Simulation summary

DFT (r2SCAN) gives Tl2Si4O9 [P63/m] a density of 5.89 g/cm3, a formation energy ΔEcp relative to the most competing phases of 43 meV/atom and a cohesive energy of the solid of 5.79 eV/atom.
DFT (r2SCAN) gives Ni3Al2Si3 [P4/nmm] a density of 5.04 g/cm3, a formation energy ΔEcp relative to the most competing phases of 30 meV/atom, a cohesive energy of the solid of 4.89 eV/atom and an electronic density of states at the Fermi level N(EF) of 0.23 per eV per atom.
DFT (r2SCAN) predicts that Ta3Ru [Fm-3m] has a heat of formation of -0.24 eV/atom.
r2SCAN+rVV10 gives the RaNbO3(11-26) surface [P63/mmc] an E_vac − EF of 2.18 eV.
DFT (r2SCAN) gives Ba6Y6RhPd24Zn8 [Amm2] a density of 8.28 g/cm3, a formation energy ΔEcp relative to the most competing phases of 37 meV/atom, a cohesive energy of the solid of 4.10 eV/atom and an electronic density of states at the Fermi level N(EF) of 0.37 per eV per atom.
DFT (r2SCAN) predicts that Ca3Mg2Ge2WO12 [I41/acd] has a heat of formation of -2.71 eV/atom.
DFT (r2SCAN) gives TbY3Au2As4 [P63/mmc] a density of 8.08 g/cm3, a formation energy ΔEcp relative to the most competing phases of 101 meV/atom and an electronic density of states at the Fermi level N(EF) of 0.13 per eV per atom.
DFT (r2SCAN) gives Ti9C6Bi2 [P-31m] a magnetization M of 0.00 μ_B/atom.
hybrid DFT (HSE06) gives Mg4W3TeO16 [P2] a density of 6.52 g/cm3 and a formation energy ΔEcp relative to the most competing phases of 1 meV/atom.
HSE06 with spin-orbit coupling where it matters, over all directions predicts that Ga4Ge3O12 [Pnma] has an average electron effective mass of 0.33 m_0.
DFT (r2SCAN) gives the point defect V(O)[0] in Li2SnO3 [C2/m] (at the O-rich extreme) an energy of formation of 4.40 eV.
DFT (r2SCAN) predicts that the (11-20) surface of Ca2Ag17 [R-3m] has an E_surf of 0.87 J/m2.
hybrid DFT (HSE06) gives GdHO [Pnma] a computed direct band gap of 4.47 eV and a computed E_gap with SO coupling of 3.84 eV.
DFT (r2SCAN) predicts that YHfPt6 [R-3m] has a cell volume per atom of 16.6 Å3/atom.
hybrid DFT (HSE06) predicts that YV3O6 [C2/m] has a computed electronic band gap of 2.47 eV.
r2SCAN+rVV10 gives ZnGaIO6 [P321] a magnetization M of 0.00 μ_B/atom.
rev-vdW-DF2 gives CsNbOF4 [C2] a cell volume per atom of 17.8 Å3/atom.
DFT (r2SCAN) gives Ti3NbGaGe7 [C2] a K0 of 129 GPa.
DFT (r2SCAN) predicts that Ni3Pt2Te [P4/nmm] has a computed electronic band gap of 0.00 eV.
DFT (r2SCAN) predicts that the Sr3YbO4(100) surface [Pm-3m] has an E_surf of 0.55 J/m2.
DFT (r2SCAN) gives Cs3In2Sb3 [Cmcm] a density of 5.03 g/cm3, a formation energy ΔEcp relative to the most competing phases of 32 meV/atom and a cohesive energy of the solid of 2.34 eV/atom.
r2SCAN+U predicts that CoTiTaO6 [P42nm] has a density of 6.86 g/cm3.
DFT (r2SCAN) gives Hf7Al3B20 [P6/mmm] a surface energy γ of the lowest-energy face in its most stable termination of 1.27 J/m2.
DFT (r2SCAN) gives Sr23SiO24 [Pm] a modulus of rigidity (G) of 47 GPa and a Young modulus of 119 GPa.